Computed values

A hydrogen interstitial paired with silicon at the gallium position (H_i–Si_Ga) in gallium(III) arsenide (+1 charge state, S = 1/2, near-C3v symmetry) was studied in HSE (remark: this charge is never the stable one), where its total arsenic spin population equals 0.64 electrons, its total gallium spin population equals 0.09 electrons, its total hydrogen spin population equals 0.14 electrons and its total silicon spin population equals 0.13 electrons.